Computed values

According to DFT (PBEsol), Pca2₁ ZrO2 with 12.5% Ti on the cation sites ((111) film, 0% biaxial strain, Zr28Ti4O64 SQS cell, homogeneous polarization switching via Pbcm with O crossing the cation planes) (remark: the same calculation in r2SCAN+rVV10 missed its lab check; real films switch at far lower fields) has a homogeneous-switching coercive field from the path's steepest slope, forward of 12.3 MV/cm and an E_c (intrinsic, max. path slope, backward) of 12.7 MV/cm.
According to DFT (LDA), polar orthorhombic (Pca21) ZrO2 with Gd on 12.5% of the cation sites and F on 6.25% of the anion sites (stress-free, one quasi-random Zr28Gd4O60F4 cell, uniform polarization reversal with the polar and spacer layers swapping roles) (remark: the same calculation in r2SCAN+rVV10 missed its lab check; real films switch at far lower fields) has a homogeneous-switching coercive field from the path's steepest slope, forward of 12.6 MV/cm and an E_c (intrinsic, max. path slope, backward) of 4.8 MV/cm.
According to DFT (PBEsol), zinc-doped ZrO2 in the polar Pca2_1 phase, Zn on 3.12% of cation sites with compensating V_O on 1.56% of O sites ((001) film, -2% biaxial strain, Zr31ZnO63 SQS cell, homogeneous polarization switching via the tetragonal phase) (remark: the same calculation in r2SCAN+rVV10 missed its lab check; real films switch at far lower fields) has a homogeneous-switching coercive field from the path's steepest slope, forward of 8.5 MV/cm and an E_c (intrinsic, max. path slope, backward) of 6.7 MV/cm.
At the DFT (PBEsol) level, polar orthorhombic (Pca21) HfO2 with Ba on 6.25% of the cation sites and Mo on 6.25% of the cation sites (stress-free, one quasi-random Hf28Ba2Mo2O64 cell, uniform polarization reversal with the polar and spacer layers swapping roles) (remark: the same calculation in r2SCAN+rVV10 missed its lab check; real films switch at far lower fields) shows a homogeneous-switching coercive field from the path's steepest slope, forward of 4.7 MV/cm and an E_c (intrinsic, max. path slope, backward) of 8.9 MV/cm.
At the DFT (r2SCAN) level, wurtzite GaN with 16.7% Ca and 8.33% Nb on the cation sublattice (zero pressure, single Ga36Ca8Nb4N48 SQS realization, uniform (no nucleation or domain walls) switching through the layered hexagonal structure) (remark: the same calculation in r2SCAN+rVV10 missed its lab check; real films switch at far lower fields) shows a homogeneous-switching coercive field from the path's steepest slope, forward of 34.4 MV/cm and an E_c (intrinsic, max. path slope, backward) of 31.6 MV/cm.
At the DFT (r2SCAN) level, wurtzite Al0.67Sc0.33N with 8.33% Mg and 8.33% Si on the cation sublattice (zero pressure, single Al24Sc16Si4Mg4N48 SQS realization, uniform (no nucleation or domain walls) switching through the layered hexagonal structure) (remark: the same calculation in r2SCAN+rVV10 missed its lab check; real films switch at far lower fields) shows a homogeneous-switching coercive field from the path's steepest slope, forward of 12.6 MV/cm and an E_c (intrinsic, max. path slope, backward) of 13.7 MV/cm.
According to DFT (PBEsol), polar orthorhombic (Pca21) HfO2 with Ti on 12.5% of the cation sites ((001) film at 0% biaxial strain, one quasi-random Hf28Ti4O64 cell, uniform polarization reversal with oxygen crossing the cation planes, through Pbcm) (remark: the same calculation in r2SCAN+rVV10 missed its lab check; real films switch at far lower fields) has a homogeneous-switching coercive field from the path's steepest slope, forward of 16.0 MV/cm and an E_c (intrinsic, max. path slope, backward) of 15.9 MV/cm.
According to DFT (r2SCAN), the polar Pca2₁ phase of ZrO2 with 3.12 cat.% Y and Cl on 1.56% of anion sites (zero pressure, single Zr31YO63Cl SQS realization, uniform (no nucleation or domain walls) switching through the tetragonal phase) (remark: the same calculation in r2SCAN+rVV10 missed its lab check; real films switch at far lower fields) has a homogeneous-switching coercive field from the path's steepest slope, forward of 10.6 MV/cm and an E_c (intrinsic, max. path slope, backward) of 9.8 MV/cm.
At the DFT (LDA) level, Pca2₁ Hf0.75Zr0.25O2 with 6.25% Ti on the cation sites (stress-free, single Hf23Zr7Ti2O64 special quasirandom structure, collective polarization reversal through the Pbcm intermediate with oxygen crossing the cation planes) (remark: the same calculation in r2SCAN+rVV10 missed its lab check; real films switch at far lower fields) shows a homogeneous-switching coercive field from the path's steepest slope, forward of 17.1 MV/cm and an E_c (intrinsic, max. path slope, backward) of 17.1 MV/cm.
According to DFT (r2SCAN), polar orthorhombic (Pca21) HfO2 with Eu on 6.25% of the cation sites and compensating vacancies on 1.56% of the O sites (stress-free, one quasi-random Hf30Eu2O63 cell, uniform polarization reversal with the polar and spacer layers swapping roles) (remark: the same calculation in r2SCAN+rVV10 missed its lab check; another path to the same state is lower; real films switch at far lower fields) has a homogeneous-switching coercive field from the path's steepest slope, forward of 13.1 MV/cm and an E_c (intrinsic, max. path slope, backward) of 10.7 MV/cm.
At the DFT (LDA) level, wurtzite GaN with 4.17% Mg and 4.17% Ge on the cation sublattice (zero pressure, single Ga44Mg2Ge2N48 SQS realization, uniform (no nucleation or domain walls) switching through the layered hexagonal structure) (remark: the same calculation in r2SCAN+rVV10 missed its lab check; real films switch at far lower fields) shows a homogeneous-switching coercive field from the path's steepest slope, forward of 41.3 MV/cm and an E_c (intrinsic, max. path slope, backward) of 41.3 MV/cm.
According to DFT (PBEsol), Ba,Nb-codoped polar orthorhombic Hf0.5Zr0.5O2 (Pca2₁) with 6.25% Ba and 12.5% Nb on the cation sites (zero pressure, single Hf13Zr13Nb4Ba2O64 SQS realization, uniform (no nucleation or domain walls) switching through the tetragonal phase) (remark: the same calculation in r2SCAN+rVV10 missed its lab check; real films switch at far lower fields) has a homogeneous-switching coercive field from the path's steepest slope, forward of 10.6 MV/cm and an E_c (intrinsic, max. path slope, backward) of 12.3 MV/cm.